interstitial Y in amorphous Si2N2O, mean over cells' lowest sites
functional: HSE06 on r2SCAN geometries
remark: not checked against measurements; a learned potential made the glass; the guest binds to a flaw of the glass in some cells; a charge between them is left out, as it didn't stay on the guest
ε(+/3+) − Ev: 1.14 eV

3R-MoS2, Ca on the Mo site (Ca_Mo)
functional: HSE
remark: a charge may not be stable
ε(3-/2-) − Ev: 1.28 eV
Ec − ε(3-/2-): 0.01 eV